Computed values

BeZnGe2As4 (I-4) by r2SCAN+D3(BJ)-ATM => orientationally averaged effective hole mass (harmonic average) 0.167 mₑ
Be6Mn8Si6O24SeS (P23) by TASK (remark: not the ground state) => largest on-site spin moment 4.617 Bohr magnetons
Ge5SiC (Imm2), In_{Ge} center (site 7 of 10), doped with 5% indium by r²SCAN => lattice parameter along the a axis 3.735 Å, lattice parameter b 3.745 Å, lattice parameter c 38.20 Å, average bond length at the dopant site (4 nearest neighbors) 2.542 Å, ΔV_atom/V_atom 1.708 %
TaNb4VN6 (R3), Ti substituting for V, 1 in 4 by MACE-MPA-0 (machine-learned potential) => substitution energy -2.14 eV
Ag2ZnF5 (001) surface (Cmcm), slab thickness = 10.6 Å by MS-B86bl => computed E_gap 0.00 eV
Ba2MgAu6Si (R-3m), Ag_{Au} center, substituted fraction x = 1/18 by r²SCAN => DOS within ~0.4 eV of EF 0.391 states/eV per atom
NiF5 (C2/c) by LDA => DOS within ~0.4 eV of EF 0.876 states/eV per atom, degree of spin polarisation around EF -31.63 %, largest on-site spin moment 0.326 Bohr magnetons
MnAu8Cu2 (001) surface (C2/m), slab thickness = 12.1 Å by BEEF-vdW => electron work function 4.82 eV
PuRuB4 (Cmmm) by GGA-PBEsol (remark: not the ground state) => computed E_gap 0.00 eV
CaTaPd6 (P4/mmm), In_{Pd} center (next to 4 Ca and 8 Pd), substituted fraction x = 1/24 by r²SCAN => lattice parameter along the a axis 4.042 Å, lattice parameter c 7.930 Å, average bond length at the dopant site (12 nearest neighbors) 2.947 Å, ΔV_atom/V_atom 0.726 %
Cs2NaTiCl6 (110) surface (Fm-3m), slab thickness = 10.9 Å by HSE06 => computed E_gap 2.32 eV
MgHgS2 (R-3m), (11-20) surface, 3.9 Å film by TASK => ionization potential 6.48 eV